First-principles data

compound, symmetry, method, result
Li3PS4 (lithium tetrathiophosphate), I-43m, SOGGA11-X, calculated direct band gap 4.953 eV
Al3AsSb2, P63mc, HISS, CBM effective mass 0.16 m0
intermetallic Ta2TiNi, P4mm, DFT-PBEsol, formation energy from the elements -0.11 eV atom⁻¹
YScCO, P63mc, MS-B86bl, formation energy from the elements -1.81 eV atom⁻¹